Formula; Case; Theory; Remark; Result
fluorinated rutile SnO2(110), with 4.7 terminal F and 4.7 bridging F per nm²; etch step *SnF + HCl(g) → *SnF-Cl + H (on 1 F) (HCl splitting its H-Cl bond), 1.29 nm² cell; r2SCAN+rVV10; sensitive to the slab's thickness; "Sn-Cl distance at the transition state (a bond that the reaction forms) 2.70 Å; Cl-H distance at the transition state (a bond that the reaction breaks) 1.39 Å; lower bound on the transition state's imaginary frequency 78 cm-1"
Al1 As1; Naᵢ defect; DD-RSH-CAM; "a lower state may be missing; this method missed its lab check"; "highest stable charge 1 e; lowest stable charge 0.00 e"
amorphous HfO₂ surface with an OH density of 6.7 nm⁻²; "reaction [C2H5S]* + Hf(NMe2)4 → NMe2* + [C2H5S]Hf(NMe2)3 (Hf(NMe2)4 = tetrakis(dimethylamido)hafnium) at a full inhibitor layer of ethanethiol (bound by EtSH + OH* → C2H5S* + H2O; 3.3 per nm²), less one molecule per cell,, cell footprint 1.19 nm², gas pressure set to 10 Pa"; transition-state theory on HSE06-D3(BJ)//r2SCAN+rVV10; "not checked against measurements; an unconfirmed saddle; one patch of a glass that a learned potential made; with estimated vibrations"; log10 of the rate constant of the reaction from the adsorbed state in s⁻¹ (250 °C) -1.0
Y,Ta-codoped polar orthorhombic ZrO₂ (Pca2₁) with 12.5% Y and 12.5% Ta on the cation sites; zero pressure, one Zr₂₄Y₄Ta₄O₆₄ SQS; HSE06 on r2SCAN+rVV10 geometries; not checked against measurements; calculated band gap (counting any defect levels) 5.19 eV